When HfTiNi2W2 [Imm2, orthorhombic] is calculated with DFT (r2SCAN), the E_form is -0.06 eV per atom.

We ran DFT (LDA) on MoNi2Ga [P4/mmm, tetragonal] and found that its E_form is -0.24 eV per atom.

When SrNiRuSiGe [C2221] is calculated with vdW-DF-cx (remark: doubtful: it includes the strain energy of another functional's geometry), the E_form is -0.57 eV per atom.

When MgAg2GeS4 [I-4, tetragonal] is calculated with DFT-PBEsol, the E_form is -0.55 eV per atom.

When BaIrBr6 [R-3m, rhombohedral] is calculated with SevenNet-0 (machine-learned potential) (remark: doubtful: it relaxed to a cell whose proportions differ from the given one's by over 8%), the E_form is -1.10 eV per atom.

When TiCuZnGa [Pmmm] is calculated with r²SCAN+rVV10, the E_form is -0.29 eV per atom.

When CsY2TlSe4 [P-6m2] is calculated with DFT (LDA), the E_form is -1.60 eV per atom.

When In3Ga3NAs5 [Pmm2, orthorhombic] is calculated with DFT (LDA) (remark: doubtful: it includes the strain energy of another functional's geometry), the E_form is -0.16 eV per atom.

We ran PET-OMat-S (machine-learned potential) on La2NiCu3 [Pmm2, orthorhombic] and found that its E_form is -0.25 eV per atom.

When YScCuAg [P4mm, tetragonal] is calculated with DFT (r2SCAN), the E_form is -0.28 eV per atom.

When VMn2Al [Fm-3m] is calculated with r²SCAN+rVV10 (remark: doubtful), the E_form is -0.39 eV per atom.

We ran hybrid DFT (HSE06) on Sn2CN4 [Aea2, orthorhombic] (remark: doubtful: it includes the strain energy of another functional's geometry) and found that its E_form is 0.34 eV per atom.

We ran DFT (LDA) on strontium nitride fluoride (Sr2NF) [R-3m, rhombohedral] and found that its E_form is -2.18 eV per atom.

We ran DFT (LDA) on HgZn4Se4Te [Imm2, orthorhombic] and found that its E_form is -0.52 eV per atom.

When ScIn2GaN4 [Pmm2, orthorhombic] is calculated with DFT (LDA), the E_form is -0.61 eV per atom.

We ran PET-OMat-S (machine-learned potential) on Mg4N2Se [Cmcm] and found that its E_form is -0.81 eV per atom.